amorphous SiO2 with 4.1 OH per nm², reaction Ru(cymene)(chd) → Ru(cymene)* + chd (with further changes of bonds; Ru(cymene)(chd) = (1,3-cyclohexadiene)(p-cymene)ruthenium), 1.45 nm² cell, gas at 10 Pa by transition-state theory on ωB97M-V//r2SCAN+rVV10 (remark: r2SCAN+rVV10 missed its lab check on sticking probabilities; a lower path may exist; one patch of a glass that a learned potential made; other bonds change too; the products lie above the transition state; the saddle may be that of another motion; the slab has a lower form; with estimated vibrations) → Arrhenius activation energy of the reaction from the adsorbed state (250 °C) 2.01 eV, log10 of the rate constant of the reaction from the adsorbed state in s⁻¹ (250 °C) -7.4, log10 of the reaction probability per collision (250 °C) -14.1
a-Si₃N₄ with 4.3 NH₂/nm² and 4.3 NH/nm², reaction [C5H7O2]* + Hf(OtBu)4 → OtBu* + [C5H7O2]Hf(OtBu)3 (Hf(OtBu)4 = tetrakis(tert-butoxo)hafnium) at a full inhibitor layer of acetylacetone (enol) (bound by Hacac + NH2* → C5H7O2* + NH3; 3.4 per nm²), 1.16 nm² cell, gas at 10 Pa by transition-state theory on optB88-vdW//r2SCAN+rVV10 (remark: not checked against measurements; crowded by its periodic images; from a constrained structure, not a true saddle; its edge-sharing tetrahedra may be unusually reactive; one patch of a glass that a learned potential made; the slab has a lower form; with estimated vibrations) → Arrhenius activation energy of the reaction from the adsorbed state (250 °C) 7.17 eV, log10 of the rate constant of the reaction from the adsorbed state in s⁻¹ (250 °C) -59.1